formula  case  theory  remark  result
Si(100)-2×1 saturated with one OH and one H per dimer (OH groups aligned on one side of the row)  band of the Si-O stretch of OH bonded to Si (2 modes per cell) at the reacting site before the step O-H* + HfCl4 → O-HfCl3* + HCl, 1.2 nm² cell  PBEsol  -  d_avg of the bonds involved in the stretching mode 1.677 Å
hydroxylated (101) face of α-cristobalite SiO2 with 4.9 OH nm⁻² present as single silanols  band of the C-C stretch of CH bonded to two C and Hf (mixed with the skeletal bend at HfH bonded to five C, N and O; the lower in wavenumber of 2 such; one mode per cell) at the reacting site after the step O-Hf(C5H5)(NMe2)2* → O-HfH(C5H5)(NMe2)* + MeN=CH2 (earlier: HfCp(NMe2)3 binds at O-H and loses NMe2 as HNMe2), 1.6 nm² cell  r2SCAN+rVV10  the product may have lower forms  d_avg of the bonds involved in the stretching mode 1.416 Å; k∥ (Cartesian, interatomic, along the bond) 29.0 eV/Å²; share of the assigned vibration in the band 60 %
β-Si3N4(0001) with 6.0 NH2 and 6.0 NH per nm²  band of the symmetric N-H stretch of hydrogen-bonded NH2 bonded to Si (one mode per cell) at the reacting site after the step N-H* + Hf(MeCp)2Me(OMe) → N-Hf(MeCp)2(OMe)* + CH4, 1.5 nm² cell  rev-vdW-DF2  the product may have lower forms  d_avg of the bonds involved in the stretching mode 1.020 Å
otherwise H-passivated (110) surface of Ge  band of the antisymmetric C-H stretch of CH3 bonded to Si (2 modes per cell) at the reacting site after the step SiH3CH3(g) → SiH2CH3* + H* (at two bonded surface atoms (bare Ge and bare Ge)), 1.4 nm² cell  r2SCAN+rVV10  the product may have lower forms  d_avg of the bonds involved in the stretching mode 1.093 Å; k∥ (Cartesian, interatomic, along the bond) 30.3 eV/Å²